{"compound": "substitutional B on Si site 2 of plane 3, with 4 Si nearest neighbors, in sample 10 of an amorphous Ti₀.₅₀Si₀.₅₀ contact to Si", "method": "HSE06 + SOC", "segregation energy relative to the bulk [eV]": -0.6, "n-SBH change [eV]": 0.691}
{"compound": "atomic oxygen on a Fe monolayer on Co/Fe(110) at a strain of +8%", "method": "BEEF-vdW (Quantum ESPRESSO, free layers: 2, k points: 12, layers: 4)", "remark": "a layer is far from its own lattice", "E_ad of O at 1/4 ML coverage [eV]": -3.37}